{"formula": "orthorhombic ordered Ge0.25Si0.75C", "sg": "No. 31", "xc": "r2SCAN+rVV10", "net magnetization [μB/atom]": 0.0}
{"formula": "tetragonal Zr2Ru4PbSn", "sg": "No. 123", "xc": "r²SCAN", "net magnetization [μB/atom]": 0.0}
{"formula": "trigonal Li7Hf14N18", "sg": "No. 147", "xc": "r²SCAN", "net magnetization [μB/atom]": 0.0}
{"formula": "tetragonal Y3Si2", "sg": "No. 127", "xc": "r²SCAN", "remark": "the magnetic order is undecided", "net magnetization [μB/atom]": 0.1}